lithium neodymium ruthenium oxide LiNd2RuO6 [P2_1/c] by r2SCAN => cell volume per atom 12.0 Å3/atom
Mn5Co7Si4 [P-43m] by PBE => density 7.45 g cm⁻³, energy relative to the most stable decomposition products 7 meV/atom, E_coh 4.96 eV per atom, DOS at the Fermi level 0.50 per eV per atom
cesium silver nickel fluoride Cs2AgNiF6 [P4/mmm] by HSE06 => cell volume per atom 16.6 Å3/atom
erbium thorium arsenide ErTh3As4 [Pm-3m] by r2SCAN => cell volume per atom 26.5 Å3/atom
Y2NiPd3In2 [P-4m2] by r2SCAN => bulk modulus K 114 GPa
AgAuBr4 [C2/c] by rev-vdW-DF2 => cell volume per atom 28.1 Å3/atom
Si2CN [Pnnm] by r2SCAN => shear modulus 133 GPa, Young modulus 316 GPa
LuNi2H6 [Fm-3m] by r2SCAN => net magnetic moment μ 0.00 μ_B/atom